First-principles data

| Compound | Space group | Theory | Remark | Result |
|---|---|---|---|---|
| Ta2VN5 | Cmcm | DFT (r2SCAN) | - | theoretical band gap 0.8 eV |
| CrNiO7Se | P21, No. 4 | r²SCAN+U | - | net moment 0.0 μB per atom |
| Hf2N2Se | P-3m1 | DFT (r2SCAN) | - | density 10.29 g/cm³; cohesive energy 6.85 eV/atom |
| Mg2GaAlAs2Te2 | Pm | r²SCAN+rVV10 | - | net moment 0.0 μB per atom |
| Na3Se4V | P-421c, No. 114 | hybrid DFT (HSE06) | - | theoretical least direct gap 1.47 eV |
| AcCoO3 | Imma, No. 74 | r²SCAN+U | - | volume 12 Å³ per atom |
| Co3GaNi2 | C2/m, No. 12 | DFT (r2SCAN) | - | volume 11 Å³ per atom |
| Mg2Ni3Pt(11-23) surface | R-3m, No. 166 | DFT (r2SCAN) | - | work function 4.2 eV |
| Mo7V(312) surface | P4/mmm, No. 123 | DFT (r2SCAN) | - | surface energy 3.2 J/m² |
| Cu2Ga4H6N2Se7 | Imm2, No. 44 | rev-vdW-DF2 | - | energy of formation -0.4 eV per atom |
| CuMg2O3 | P21/c, No. 14 | r²SCAN+U+rVV10 | the magnetic order is undecided | largest atomic moment 0.69 μB; magnetisation 0.21 T; lead of parallel spins over the best other order 0.0 meV per magnetic atom |
| Ru2Si2Sm | P21/m, No. 11 | DFT (r2SCAN) | - | energy of formation -0.9 eV per atom |